Simulation summary

Within PBEsol on HSE06 geometries, interstitial W in monoclinic HfO2 (space group P21/c) (charge +1, spin 1/2, about C1 symmetry, nucleus: W with 6 O at 2.09 to 2.21 Å and 4 Hf at 2.59 to 2.84 Å, part of the defect and with the most spin) (remark: transition-metal guests' couplings missed their lab check; much of the isotropic part may be the PAW potential's error; the PAW potential made test molecules' isotropic parts too large; the orbital term is left out, and may be large; the isotropic part lacks core polarization) is found to have an isotropic component of the ¹⁸³W hyperfine interaction of 281 MHz.